At the scalar-relativistic CCSD(T) level, a two-atom system of uncharged Se and Pt in free space (lowest electronic state found, classical scattering by the repulsive part of the potential, by centre-of-mass energy) (remark: not checked against measurements) shows a diffusion cross section at 100 eV of 4.76 Å², a diffusion cross section at 300 eV of 3.18 Å², a diffusion cross section at 1000 eV of 1.81 Å² and a diffusion cross section at 3000 eV of 0.999 Å².
At the scalar-relativistic r2SCAN level, a two-atom system of uncharged Kr and Ag in free space (lowest electronic state found, classical scattering by the repulsive part of the potential, by centre-of-mass energy) (remark: not checked against measurements) shows a diffusion cross section at 100 eV of 4.74 Å², a diffusion cross section at 300 eV of 3.04 Å², a diffusion cross section at 1000 eV of 1.72 Å² and a diffusion cross section at 3000 eV of 0.894 Å².
According to scalar-relativistic ωB97M-V, a two-atom system of uncharged Ca and Zn in free space (lowest electronic state found, classical scattering by the repulsive part of the potential, by centre-of-mass energy) (remark: not checked against measurements) has a diffusion cross section at 100 eV of 3.49 Å², a diffusion cross section at 300 eV of 2.01 Å², a diffusion cross section at 1000 eV of 1.04 Å² and a diffusion cross section at 3000 eV of 0.519 Å².
At the scalar-relativistic MP2 level, a two-atom system of uncharged Fe and I in free space (lowest electronic state found, classical scattering by the repulsive part of the potential, by centre-of-mass energy) (remark: not checked against measurements; less sure, as one determinant describes the pair poorly) shows a diffusion cross section at 100 eV of 4.51 Å², a diffusion cross section at 300 eV of 2.84 Å² and a diffusion cross section at 1000 eV of 1.51 Å².
At the scalar-relativistic ωB97M-V level, an isolated pair of neutral Co and Kr atoms (lowest electronic state found, classical scattering by the repulsive part of the potential, by centre-of-mass energy) (remark: not checked against measurements) shows a diffusion cross section at 100 eV of 3.77 Å², a diffusion cross section at 300 eV of 2.36 Å², a diffusion cross section at 1000 eV of 1.31 Å² and a diffusion cross section at 3000 eV of 0.663 Å².
At the scalar-relativistic PBE0 level, an isolated pair of neutral Ag and La atoms (lowest electronic state found, classical scattering by the repulsive part of the potential, by centre-of-mass energy) (remark: not checked against measurements) shows a diffusion cross section at 100 eV of 5.28 Å², a diffusion cross section at 300 eV of 3.49 Å², a diffusion cross section at 1000 eV of 2.03 Å² and a diffusion cross section at 3000 eV of 1.10 Å².
According to scalar-relativistic Hartree-Fock, a two-atom system of uncharged Sn and Hg in free space (lowest electronic state found, classical scattering by the repulsive part of the potential, by centre-of-mass energy) (remark: not checked against measurements) has a diffusion cross section at 100 eV of 5.91 Å², a diffusion cross section at 300 eV of 3.91 Å², a diffusion cross section at 1000 eV of 2.24 Å² and a diffusion cross section at 3000 eV of 1.26 Å².
According to scalar-relativistic ωB97M-V, an isolated pair of neutral B and V atoms (lowest electronic state found, classical scattering by the repulsive part of the potential, by centre-of-mass energy) (remark: not checked against measurements) has a diffusion cross section at 100 eV of 1.80 Å², a diffusion cross section at 300 eV of 1.01 Å², a diffusion cross section at 1000 eV of 0.423 Å² and a diffusion cross section at 3000 eV of 0.166 Å².
According to scalar-relativistic LDA, a two-atom system of uncharged Be and I in free space (lowest electronic state found, classical scattering by the repulsive part of the potential, by centre-of-mass energy) (remark: not checked against measurements) has a diffusion cross section at 100 eV of 2.67 Å², a diffusion cross section at 300 eV of 1.42 Å² and a diffusion cross section at 1000 eV of 0.623 Å².
At the scalar-relativistic r2SCAN level, a two-atom system of uncharged Te and Ta in free space (lowest electronic state found, classical scattering by the repulsive part of the potential, by centre-of-mass energy) (remark: not checked against measurements) shows a diffusion cross section at 100 eV of 5.73 Å², a diffusion cross section at 300 eV of 3.68 Å², a diffusion cross section at 1000 eV of 2.09 Å² and a diffusion cross section at 3000 eV of 1.18 Å².
According to scalar-relativistic CCSD(T), a two-atom system of uncharged Ar and Re in free space (lowest electronic state found, classical scattering by the repulsive part of the potential, by centre-of-mass energy) (remark: not checked against measurements) has a diffusion cross section at 100 eV of 4.26 Å², a diffusion cross section at 300 eV of 2.63 Å² and a diffusion cross section at 1000 eV of 1.42 Å².
According to scalar-relativistic r2SCAN, a two-atom system of uncharged N and Ba in free space (lowest electronic state found, classical scattering by the repulsive part of the potential, by centre-of-mass energy) (remark: not checked against measurements) has a diffusion cross section at 100 eV of 3.06 Å², a diffusion cross section at 300 eV of 1.83 Å², a diffusion cross section at 1000 eV of 0.872 Å² and a diffusion cross section at 3000 eV of 0.392 Å².